DFT results

crystal	case	theory	remark	result
initially bare 4H-SiC(11-20), after adsorbing 3.7 O per nm²	reaction H2O(g) → O(surface) + H2(g), 1.07 nm² cell	rev-vdW-DF2//r2SCAN+rVV10	r2SCAN+rVV10 missed its lab check on metals; a lower structure may exist; a rebuilt layer, which a real surface needn't reach	integral reaction energy at this coverage, averaged from zero coverage -1.61 eV
bare Ru(10-10) following nitrogen adsorption, 6.5 × 10¹⁴ cm⁻² N added	reaction N(g) → N(surface), lateral cell area of 0.92 nm²	rev-vdW-DF2//r2SCAN+rVV10	r2SCAN+rVV10 missed its lab check; r2SCAN+rVV10's magnetism here may be an artefact	integral reaction energy at this coverage, averaged from zero coverage -5.84 eV
Si(100)-p(2×2) + 13.5 F/nm², adsorbed on the bare buckled-dimer surface	reaction F(g) → F(surface), lateral cell area of 1.18 nm²	rev-vdW-DF2//r2SCAN+rVV10	r2SCAN+rVV10 missed its lab check on metals; a rebuilt layer, which a real surface needn't reach	integral reaction energy at this coverage, averaged from zero coverage -5.46 eV
initially bare rutile SnO2(110), after replacing 0.8 O per nm² by S	reaction O(surface) + H2S(g) → S(surface) + H2O(g), 1.29 nm² cell	HSE06//r2SCAN+rVV10	not checked against measurements; sensitive to the slab's thickness	integral reaction energy at this coverage, averaged from zero coverage -0.76 eV
bare Ag(111) following bromine adsorption, 6.9 × 10¹⁴ cm⁻² Br added	reaction 1/2 Br2(g) → Br(surface), lateral cell area of 0.86 nm²	rev-vdW-DF2//r2SCAN+rVV10	r2SCAN+rVV10 missed its lab check; a rebuilt layer, which a real surface needn't reach	integral reaction energy at this coverage, averaged from zero coverage -1.38 eV; coverage-averaged reaction energy, 4.6 nm⁻² → this coverage -0.86 eV
rearranged form of bare β-Si3N4(0001), after replacing 0.7 N per nm² by 3 Br each	reaction N(surface) + 3/2 Br2(g) → 3 Br(surface) + 1/2 N2(g), 1.50 nm² cell	rev-vdW-DF2//r2SCAN+rVV10	not checked against measurements; a rebuilt layer, which a real surface needn't reach; its edge-sharing tetrahedra may be unusually reactive	integral reaction energy at this coverage, averaged from zero coverage -6.24 eV
initially clean GaAs(110) after adsorption of 13.3 F atoms per nm²	reaction HF(g) → F(surface) + 1/2 H2(g), lateral cell area of 1.35 nm²	rev-vdW-DF2//r2SCAN+rVV10	r2SCAN+rVV10 missed its lab check on metals; a rebuilt layer, which a real surface needn't reach	integral reaction energy at this coverage, averaged from zero coverage -0.58 eV
initially clean InP(110) after adsorption of 4.1 Br atoms per nm²	reaction HBr(g) → Br(surface) + 1/2 H2(g), lateral cell area of 1.47 nm²	rev-vdW-DF2//r2SCAN+rVV10	r2SCAN+rVV10 missed its lab check on metals; a rebuilt layer, which a real surface needn't reach	integral reaction energy at this coverage, averaged from zero coverage -1.19 eV
bare Nb(110) following iodine adsorption, 4.3 × 10¹⁴ cm⁻² I added	reaction HI(g) → I(surface) + 1/2 H2(g), lateral cell area of 0.92 nm²	rev-vdW-DF2//r2SCAN+rVV10	r2SCAN+rVV10 missed its lab check	integral reaction energy at this coverage, averaged from zero coverage -2.86 eV
bare Mo(211) following bromine adsorption, 12.4 × 10¹⁴ cm⁻² Br added	reaction Br(g) → Br(surface), lateral cell area of 0.97 nm²	RPBE//r2SCAN+rVV10	r2SCAN+rVV10 missed its lab check; a rebuilt layer, which a real surface needn't reach; r2SCAN+rVV10's magnetism here may be an artefact	integral reaction energy at this coverage, averaged from zero coverage -2.52 eV
initially clean In0.5Ga0.5As(110) after adsorption of 1.4 Cl atoms per nm²	reaction 1/2 Cl2(g) → Cl(surface), lateral cell area of 1.46 nm²	RPBE//r2SCAN+rVV10	r2SCAN+rVV10 missed its lab check on metals; a rebuilt layer, which a real surface needn't reach; the alloy is an ordered stand-in	integral reaction energy at this coverage, averaged from zero coverage -1.49 eV
bare Au(111) following fluorine adsorption, 10.3 × 10¹⁴ cm⁻² F added	reaction 1/2 F2(g) → F(surface), lateral cell area of 0.87 nm²	RPBE//r2SCAN+rVV10	r2SCAN+rVV10 missed its lab check; a rebuilt layer, which a real surface needn't reach	integral reaction energy at this coverage, averaged from zero coverage -1.33 eV; coverage-averaged reaction energy, 6.9 nm⁻² → this coverage -1.25 eV